DFT results

Within LDA, the Rb3O4F (100) surface (space group I4/mmm) (4.0 Å thick film) (remark: doubtful: it includes the strain energy of another functional's geometry) is found to have a surface energy of 0.36 J/m².

S_{Ni}^{0} in nickel sulfarsenide (space group P2_13) (relative to the pure elements, supercell of 24 atoms) was studied in BEEF-vdW, where its formation energy equals 1.93 eV.

the ordered Cd0.2Zn0.8O (100) surface (space group I-4) (11.0 Å thick film) was studied in PBEsol, where its ionization potential equals 5.94 eV.

Within rev-vdW-DF2, the V3SiC (001) surface (space group Pnma) (22.2 Å thick film) is found to have a density of states within about 0.2 eV of the Fermi level of 0.712 states/eV per atom.

Within HSE06, NaCsTe (space group P4/nmm) is found to have a lattice constant a of 5.328 Å, a lattice constant c of 8.603 Å, a density of 3.855 g/cm³, a mean distance to the nearest neighbour of 3.427 Å and a shortest distance between two atoms of 3.171 Å.

Al_{Ni} (next to 1 Mn and 7 Zn) in Zn2Ni3Mn (space group P-3m1) (substitution level 1/18) was studied in SOGGA, where its density of states within about 0.4 eV of the Fermi level equals 0.563 states/eV per atom, its spin polarisation near the Fermi level equals -14.91 % and its largest spin moment on one atom equals 3.291 μB.

Within HISS, Al substituting for Cr in Hf2CrN3 (space group P-3m1) (1 in 8) is found to have a net spin moment of the cell of 14.56 μB and a largest spin moment on one atom of 2.409 μB.

A neutral Ge-on-Si antisite (3-fold site) in HfGeSiN4 (space group Cm) (28-atom cell) was studied in r2SCAN, where its mean outward shift of the defect site's first shell of neighbours equals 0.100 Å and its largest shift of a host atom equals 0.147 Å.